r²SCAN run on hexagonal ZrO (space group P-62m, no. 189), [0001]–[1-100] shear strain: +5.4% finished: lowest zone-centre optic mode frequency (negative when imaginary) = 186.6 1/cm
GGA-PBEsol run on MoNi2Cu (space group P4/mmm, no. 123) (remark: doubtful) finished: mean magnitude of the group velocity on the Fermi surface = 3.521 10⁵ m/s
optPBE-vdW run on stannite Ag2ZnGeS4 finished: computed band-gap energy = 0.46 eV; vs lab value: band gap = 2.5 eV (tetragonal)
GGA-PBEsol run on SnVAsO6 (space group P312, no. 149) (remark: not the ground state) finished: elastic stiffness constant C13 = 94.04 GPa, elastic stiffness constant C33 = 179.7 GPa, elastic stiffness constant C44 = 104.6 GPa, maximum site-projected spin moment = 1.219 μB, Poisson's ratio νH in the Hill approximation = 0.252, aggregate compressional wave velocity VP = 6.868 km s⁻¹